formula  system  functional  remark  ionization energy [eV]
bismuth(III) selenide  sheet, two layers, parallel, Se over a deeper Se  DFT-LDA  -  5.7
ScBiSe2Te  sheet, two layers, turned 180°, Te over Sc  HSE06 hybrid DFT  doubtful  6.6
tungsten disulphide  sheet  HSEsol  -  6.1
indium monotelluride  sheet, two layers, parallel, Te over Te  r2SCAN+D3(BJ)  -  5.4
gallium(II) sulfide  sheet, two layers, turned 180°, S over a hollow  rev-vdW-DF2  -  6.1
WSeTe  sheet, two layers, parallel, Se over a hollow  rVV10  doubtful  4.1
In2SeS  sheet, two layers, parallel, S over a hollow  BLYP+D3(BJ)  doubtful  5.4
indium monosulfide  sheet, two layers, turned 180°, S over S  r2SCAN meta-GGA  -  6.5
SbBiSeTe2  sheet, two layers, parallel, Te over Te  PBE+D3(BJ)  doubtful  4.9
BiSbTe3  sheet, two layers, parallel, Te over Te  PBE+D3(BJ)  doubtful  4.9
cadmium(II) fluoride  sheet, two layers, parallel, F over a deeper F  PBE+D3(BJ)  -  8.8
PtSSe  sheet, two layers, turned 180°, Se over Pt  PBE+D3(BJ)  doubtful  6.0
Bi2SeTe2  sheet, two layers, parallel, Te over Se  PBE+D3  -  5.1
PtSe2  sheet, two layers, parallel, Se over Se  r2SCAN+rVV10  -  5.8
BiSbSe3  sheet, two layers, turned 180°, Se over Sb  vdW-DF-C09  doubtful  5.4
Sb2SeTe2  sheet, two layers, turned 180°, Te over Se  r2SCAN+D3(BJ)  doubtful  5.4